At the vdW-DF2 level, the Ga₃RhY₂ (10-10) surface (P6₃/mmc, hexagonal) (14.2 Å thick film) shows a N(E) within ~0.2 eV of E_F of 0.554 states/eV per atom.

According to PBEsol, a neutral Te vacancy (site 1 of 2) in Ba2GeO2Te2 (P21/m) (28-atom cell, from the pure elements) has an energy of formation of 1.16 eV.

According to r²SCAN, Co at the Pt position (Co_Pt) (site 1 of 4) in NiPt₉Sc₂ (P4/mmm, tetragonal) (substitution level 1/18) has a N(E) within ~0.4 eV of E_F of 0.837 states/eV per atom, a DOS spin polarization near E_F of -20.50 % and a maximum site-projected spin moment of 2.177 μB.

At the rVV10 level, Ag at the Ti position (Ag_Ti) in 1T-TiS₂ (P-3m1, trigonal) (substitution level 1/9) shows an energy of substitution of 5.66 eV.

According to r²SCAN0, a neutral In-on-Al antisite defect (In_Al) (next to 4 As) in ordered In₀.₅Al₀.₅P₀.₃₇₅As₀.₆₂₅ (Cm, monoclinic) (32-atom simulation cell) has a computed width of the largest electronic gap close to E_F of 2.526 eV and a computed energy gap between occupied and unoccupied states of 2.526 eV.

At the r²SCAN level, Ti5VAg8 (Cmmm) (remark: not the ground state; doubtful) shows a net magnetic moment μ of 0.17 μ_B/atom.

According to TASK, Zr substituting for Hf in HfTi5AlC3 (R3m) (1 in 4) has a N(E) within ~0.4 eV of E_F of 0.417 states/eV per atom.

At the SevenNet-0 (machine-learned potential) level, Co₃UScGe (P6₃mc, hexagonal) shows an incompressibility of 145 GPa.

According to HSE03, the CuNiYSi₂ (100) surface (I-4m2, tetragonal) (11.8 Å thick film) has a WF of 4.28 eV.

According to r²SCAN, a neutral Ga-on-Pt antisite (site 1 of 3) in Ca2Pt4Zn3Ga (P-4m2) (30-atom cell) has a N(E) within ~0.4 eV of E_F of 0.363 states/eV per atom.

At the optPBE-vdW level, the AlZn₈Pt₆ (0001) surface (R-3, rhombohedral) (10.3 Å thick film) shows a N(E) within ~0.2 eV of E_F of 0.407 states/eV per atom.

According to GAM, the Mo₃W₂Ta₄ (10-10) surface (P-3m1, trigonal) (15.6 Å thick film) has a WF of 3.93 eV.

At the PET-OMat-S (machine-learned potential) level, CoTiGe (P6₃mc, hexagonal) (remark: without LO-TO splitting) shows a maximum zone-center phonon frequency (no LO-TO splitting) of 284 1/cm.

According to r²SCAN, a neutral Al-on-Zr antisite defect (Al_Zr) (next to 8 In and 4 Zr) in AlIn₂Zr₃ (P4/mmm, tetragonal) (24-atom simulation cell) has an average outward displacement of the defect's nearest neighbors of -0.007 Å and a maximum host-atom displacement of 0.038 Å.

At the LDA level, the Sn₆CuAu₂Ni₃ (10-10) surface (P-3m1, trigonal) (3.5 Å thick film) (remark: doubtful: it includes the strain energy of another functional's geometry) shows an E_surf of 1.21 J/m2.

At the PBEsol level, the BiLi₉Sb₂ (001) surface (Immm, orthorhombic) (20.8 Å thick film) shows an E_surf of 0.61 J/m2.

At the LDA level, the ordered In₀.₂₅Al₀.₇₅As₀.₂₅Sb₀.₇₅ (010) surface (Cm, monoclinic) (4.3 Å thick film) shows a valence band maximum below the vacuum level of 5.36 eV.

According to HSE06, the SnInI₃ (110) surface (C2/m, monoclinic) (8.6 Å thick film) has a valence band maximum below the vacuum level of 5.99 eV.

According to LDA, BaSrAl2 (Cmcm) has a formation enthalpy of -0.20 eV per atom.

At the r²SCAN level, NbTi₇N₈ (R-3m, rhombohedral) shows a lattice parameter a of 3.003 Å and a c-axis lattice parameter of 59.23 Å.

At the HSE06 level, Ni at the Ir position (Ni_Ir) in a sheet of IrSF (substitution level 1/12) (remark: doubtful: it includes the strain energy of another functional's geometry) shows an energy of substitution of -0.49 eV.

At the PBEsol level, the OsTaSb (110) surface (F-43m, cubic) (10.9 Å thick film) shows a WF of 4.37 eV.

At the r²SCAN level, AcCsTe₂ (Cmcm, orthorhombic) shows a computed bandgap energy of 2.29 eV.

At the MACE-MPA-0 (machine-learned potential) level, MnHf₃Sc₃TeSe (P-6, hexagonal) shows a mean atomic volume of 20.6 Å^3/atom.

According to SevenNet-0 (machine-learned potential), Zr3ZnO (Cmcm) has a G_Hill of 48.62 GPa, an aggregate Young's modulus Y (VRH) of 135.0 GPa, a Poisson's ratio ν_H in the Hill approximation of 0.388, a polycrystalline longitudinal sound velocity of 6.107 km s⁻¹, a S-wave velocity of the polycrystalline material of 2.615 km s⁻¹ and a Θ_D (elastic) of 345.0 K.

At the PBEsol level, Ir₅Cr (Cmmm, orthorhombic) shows a net magnetic moment μ of 0.13 μ_B/atom.

According to vdW-DF-C09, Ge substituting for In (8-fold site) in IrIn3 (P42/mnm) (1 in 24) (remark: doubtful: it includes the strain energy of another functional's geometry) has an energy of substitution of 0.64 eV.

According to HISS, the (010) surface of YScIn2N4 (P21/m) (8.3 Å film) has a conduction band minimum below the vacuum level of 3.30 eV.

According to SevenNet-0 (machine-learned potential), Zn₅MnZr₅Hf (Imm2, orthorhombic) has a formation enthalpy of -0.23 eV per atom.

According to HSE06, the Cu₃Ag₅ (100) surface (C2/m, monoclinic) (9.0 Å thick film) (remark: doubtful: it includes the strain energy of another functional's geometry) has an E_surf of 1.06 J/m2.

At the HSE12s level, Lu substituting for Mo in MgMoN2 (P63/mmc) (1 in 8) shows a computed energy gap between occupied and unoccupied states of 0.000 eV.

At the HSE06 level, the Ga₃Ba (10-11) surface (P6₃/mmc, hexagonal) (10.9 Å thick film) shows a WF of 3.50 eV.